DFT-r2SCAN run on HoNiGa₄ (Cmcm) finished: field gradient Vzz (Ni) = -1.72 ×10²¹ V/m², field gradient's asymmetry (Ni) = 0.35, quadrupole coupling size (Ni) = 6.73 MHz, highest NQR line (Ni) = 3.43 MHz
r2SCAN+rVV10 run on Hg2GaBr (P21/m) finished: absorption of a small sphere in water (400 to 700 nm) = 12 μm²/μm³, absorption of a small sphere in water (700 to 1350 nm) = 4.5 μm²/μm³
DFT-r2SCAN run on ScSeS (P-1) finished: electron mass (at 2° from b) = 0.19 m_e, electron mass (at 27° from c) = 4.8 m_e, electron mass (at 20° from the normal to the bc plane) = 7.6 m_e
DFT-r2SCAN run on VRh₂Pt (Amm2) finished: mean Bader charge (V) = 1.34 e, mean Bader charge (Rh) = -0.33 e, mean Bader charge (Pt) = -0.68 e
r2SCAN+rVV10 run on C₆H₁₆N₄O₆ (P2₁/c) finished: electrons per atom (filled shells, N 2p) = 2.7, band centre from the valence band top (filled shells, N 2p) = -7.38 eV
DFT-r2SCAN run on Co₅Ni₄Ir (P1) finished: volume = 11.1 Å³ per atom
r2SCAN + SOC run on C₁₃H₉CdNO₄ (C2/c) finished: r2SCAN gap with the coupling = 3.56 eV
DFT-r2SCAN run on Hf₂FeGe (P2₁/m) finished: mean Bader basin volume (Hf) = 15.1 Å³, mean Bader basin volume (Fe) = 17.9 Å³, mean Bader basin volume (Ge) = 21.9 Å³
DFT-r2SCAN run on Sc₃AlN (Pm-3m) finished: calculated band gap = 0.00 eV
DFT-r2SCAN run on MgNbTeO₆ (P-31c) finished: magnetisation = 0.11 T
r2SCAN+U+rVV10 shifted to the HSE06 gap run on CsPbCoCl₅ (C2/c) finished: onset of direct absorption at 1 per μm = 4.09 eV, calculated onset above band gap = 0.10 eV, onset of direct absorption at 10 per μm = 5.37 eV, direct absorption at 589 nm = 0.00 per μm, efficiency of an ideal solar cell 0.5 μm thick by direct absorption = 0.0 %
r2SCAN+U run on Cu₂O(SeO₄) (C2/m) finished: electrons per atom (filled shells, Cu 3d) = 9.2, band centre from the valence band top (filled shells, Cu 3d) = -3.24 eV, electrons per atom (filled shells, Se 4p) = 1.4, band centre from the valence band top (filled shells, Se 4p) = -6.45 eV, electrons per atom (filled shells, O 2p) = 5.0, band centre from the valence band top (filled shells, O 2p) = -3.28 eV